DFT results

| formula | space group | case | functional | result |
|---|---|---|---|---|
| Al₄Cu₂Co | R-3m, #166 | neutral oxygen at an interstitial site, 28-atom host supercell | r2SCAN+rVV10 | N(E) within ~0.4 eV of EF 0.388 states/eV per atom; DOS spin polarization near EF -23.75 %; net spin magnetisation per cell 3.687 μ_B; largest local spin magnetic moment μ_spin 1.051 μ_B |
| AlWNbC | P-3m1, #164 | neutral aluminum on the niobium site, 32-atom host supercell | HSE06 | N(E) within ~0.4 eV of EF 0.303 states/eV per atom |